DFT results

1T-PtS2 monolayer, free-standing, with adjacent upper-face and lower-face S vacancies at minimum separation and one Ga atom, where it lands, in a periodic sheet of 46 atoms by r2SCAN+rVV10 => HOMO energy relative to the vacuum level on the atom's side -5.72 eV, LUMO level, with the atom-side vacuum level as zero -5.14 eV
single Fe atom on unsupported monolayer hexagonal BN with a six-atom ring hole passivated by 6 H, one per rim atom, where it lands, in a periodic sheet of 72 atoms by r2SCAN+rVV10 => HOMO energy relative to the vacuum level on the atom's side -3.94 eV, LUMO level, with the atom-side vacuum level as zero -2.26 eV
one Rh atom on free-standing pristine monolayer 1H-MoS2, at 4% biaxial tension, where it lands, in a periodic sheet of 81 atoms by HSE06+rVV10 on r2SCAN+rVV10 geometries => HOMO energy relative to the vacuum level on the atom's side -5.82 eV, LUMO level, with the atom-side vacuum level as zero -4.80 eV
one V atom on free-standing monolayer InSe with one Se vacancy in the upper face, where it lands from above, in a periodic sheet of 63 atoms by r2SCAN+rVV10 => HOMO energy relative to the vacuum level on the atom's side -5.14 eV, LUMO level, with the atom-side vacuum level as zero -4.36 eV
single Ag atom on suspended single-layer 1H-WS2 with one V_S in the top face, where it lands from above, in a periodic sheet of 80 atoms by HSE06+rVV10 on r2SCAN+rVV10 geometries => HOMO energy relative to the vacuum level on the atom's side -4.95 eV, LUMO level, with the atom-side vacuum level as zero -4.11 eV
single Ag atom on free-standing 1H-MoS2 monolayer with a double O_S substitution at one S column, where it lands, in a periodic sheet of 81 atoms by HSE06+rVV10 on r2SCAN+rVV10 geometries => HOMO energy relative to the vacuum level on the atom's side -4.53 eV, LUMO level, with the atom-side vacuum level as zero -4.19 eV
single Cu atom on unsupported 1H-phase MoTe2 monolayer with one Mo atom removed, where it lands, in a periodic sheet of 62 atoms by r2SCAN+rVV10 => HOMO energy relative to the vacuum level on the atom's side -4.78 eV, LUMO level, with the atom-side vacuum level as zero -4.37 eV
single Li atom on S-deficient freestanding monolayer GaS, one S atom removed from the top surface, where it lands from above, in a periodic sheet of 63 atoms by r2SCAN+rVV10 => HOMO energy relative to the vacuum level on the atom's side -4.50 eV, LUMO level, with the atom-side vacuum level as zero -3.87 eV
one Ga atom on free-standing pristine monolayer 1H-MoSe2, where it lands, in a periodic sheet of 81 atoms by r2SCAN+rVV10 (remark: the spin state depends on the k-mesh) => HOMO energy relative to the vacuum level on the atom's side -3.90 eV, LUMO level, with the atom-side vacuum level as zero -3.79 eV
free-standing monolayer h-BN with a single B vacancy, at 4% biaxial tension, in a periodic sheet of 71 atoms by HSE06+rVV10 on r2SCAN+rVV10 geometries => HOMO level (vacuum level = 0) -6.73 eV, E_LUMO vs. vacuum -4.39 eV
one Au adatom on a free-standing one-layer h-BN sheet with a single B vacancy whose 3 rim atoms are O in place of the host atoms, where it lands, in a periodic sheet of 71 atoms by HSE06+rVV10 on r2SCAN+rVV10 geometries => HOMO energy relative to the vacuum level on the atom's side -5.33 eV, LUMO level, with the atom-side vacuum level as zero -3.47 eV
one K atom on defect-free freestanding single-layer 1T-HfSe2, where it lands, in a periodic sheet of 48 atoms by HSE06+rVV10 on r2SCAN+rVV10 geometries (remark: the spin state depends on the k-mesh) => HOMO energy relative to the vacuum level on the atom's side -3.95 eV, LUMO level, with the atom-side vacuum level as zero -3.73 eV
single K atom on free-standing monolayer 1H-MoSe2 with one Se of the top layer substituted by O, where it lands from above, in a periodic sheet of 81 atoms by HSE06+rVV10 on r2SCAN+rVV10 geometries (remark: the spin state depends on the k-mesh) => HOMO energy relative to the vacuum level on the atom's side -3.64 eV, LUMO level, with the atom-side vacuum level as zero -3.32 eV
single Sb atom on freestanding 1T-PtS2 monolayer with one S vacancy in the top S layer, where it lands from above, in a periodic sheet of 47 atoms by HSE06+rVV10 on r2SCAN+rVV10 geometries => HOMO energy relative to the vacuum level on the atom's side -6.36 eV, LUMO level, with the atom-side vacuum level as zero -5.78 eV
one W atom on free-standing monolayer 1H-WSe2 with a vacancy of one W and three of its Se neighbours (cut from the upper face), where it lands from above, in a periodic sheet of 77 atoms by r2SCAN+rVV10 => HOMO energy relative to the vacuum level on the atom's side -5.12 eV, LUMO level, with the atom-side vacuum level as zero -4.56 eV
one Cr atom on free-standing intact monolayer h-BN under 6% biaxial tension, where it lands, in a periodic sheet of 72 atoms by r2SCAN+rVV10 => HOMO energy relative to the vacuum level on the atom's side -3.72 eV, LUMO level, with the atom-side vacuum level as zero -1.83 eV
single Nb atom on free-standing pristine h-BN monolayer, where it lands, in a periodic sheet of 72 atoms by HSE06+rVV10 on r2SCAN+rVV10 geometries => HOMO energy relative to the vacuum level on the atom's side -4.02 eV, LUMO level, with the atom-side vacuum level as zero -1.77 eV
1T-PtSe2 monolayer, free-standing, with adjacent upper-face and lower-face Se vacancies at minimum separation and one Cr atom, where it lands, in a periodic sheet of 46 atoms by r2SCAN+rVV10 => HOMO energy relative to the vacuum level on the atom's side -5.35 eV, LUMO level, with the atom-side vacuum level as zero -5.07 eV
single Cu atom on unsupported 1H-phase WS2 monolayer with one W atom removed, where it lands, in a periodic sheet of 80 atoms by HSE06+rVV10 on r2SCAN+rVV10 geometries => HOMO energy relative to the vacuum level on the atom's side -5.71 eV, LUMO level, with the atom-side vacuum level as zero -4.93 eV
Na adatom on a free-standing 1H-WSe2 monolayer with a V_Se2 column vacancy (top and bottom Se of the same column missing), where it lands, in a periodic sheet of 79 atoms by r2SCAN+rVV10 => HOMO energy relative to the vacuum level on the atom's side -4.19 eV, LUMO level, with the atom-side vacuum level as zero -3.75 eV
Ta adatom on a free-standing 1H-MoS2 monolayer with a V_S2 column vacancy (top and bottom S of the same column missing), where it lands, in a periodic sheet of 79 atoms by HSE06+rVV10 on r2SCAN+rVV10 geometries => HOMO energy relative to the vacuum level on the atom's side -5.45 eV, LUMO level, with the atom-side vacuum level as zero -4.28 eV
single Sc atom on freestanding 1T-ZrS2 monolayer with one S vacancy in the top S layer, where it lands from above, in a periodic sheet of 47 atoms by HSE06+rVV10 on r2SCAN+rVV10 geometries => HOMO energy relative to the vacuum level on the atom's side -4.70 eV, LUMO level, with the atom-side vacuum level as zero -4.37 eV
single Pt atom on free-standing 1H-MoS2 monolayer with a double O_S substitution at one S column, where it lands, in a periodic sheet of 81 atoms by r2SCAN+rVV10 => HOMO energy relative to the vacuum level on the atom's side -5.74 eV, LUMO level, with the atom-side vacuum level as zero -4.31 eV
one Au atom on free-standing monolayer 1H-WS2 with O in place of one S of the upper face, where it lands from above, in a periodic sheet of 81 atoms by r2SCAN+rVV10 => HOMO energy relative to the vacuum level on the atom's side -5.48 eV, LUMO level, with the atom-side vacuum level as zero -4.60 eV